CuSO₄ (P-1) by r2SCAN meta-GGA → m_e* (DOS) 13 m₀, conduction band effective density of states N_c at 300 K 1.2e+21 cm⁻³, energy of the next same-spin conduction band above the lowest conduction band 0.00 eV, hole effective mass 2.7 m₀, DOS effective mass m*_DOS (holes) 2.6 m₀, 300 K effective density of valence-band states N_V 1.1e+20 cm⁻³
SnGa₁₂Mg₆ (R-3) by r2SCAN meta-GGA → plasma frequency 4.98 eV, root-mean-square Fermi velocity 7.20 ×10⁵ m/s, ρλ 15.1 ×10⁻¹⁶ Ω m², lowest plasma frequency ω_p 4.77 eV, maximum plasma energy ħω_p 5.08 eV, ρ_0λ along the best axis 14.7 ×10⁻¹⁶ Ω m²